* Si(100)-(2×1), with one H on each dimer atom, etch step H2O2(g) → H2O (near the surface, with no covalent bond to it) + O (on the site's own Si and its neighbour Si), with the surface's Si-Si (the named bond) parted (the first reaction of H2O2 near the Si-Si dimer bond of (*Si)2(*SiH)Si(OH)), 1.18 nm² cell: rev-vdW-DF2//r²SCAN+rVV10 (remark: r2SCAN+rVV10 missed its lab check on barriers; another bond may react more easily) activation energy from the adsorbed state 0.50 eV, apparent activation barrier relative to the separated reactants 0.13 eV, barrier height for the reverse reaction 5.56 eV